Calculated properties

LDA+U run on ordered VCl1.5Br1.5, sulfur substitutional on chlorine (S_{Cl}) in a sheet, dopant: S, 16.7% (remark: doubtful: the cells may differ in a second way, such as a distortion that only some of them made, so their differences needn't come from the stated change) finished: E_vac − E_CBM = 6.1 eV
PET-OMat-S (machine-learned potential) run on NiRuCuAl in #216, palladium substitutional on nickel (PdNi), 1/8 substitution finished: substitution energy E_sub = 0.1 eV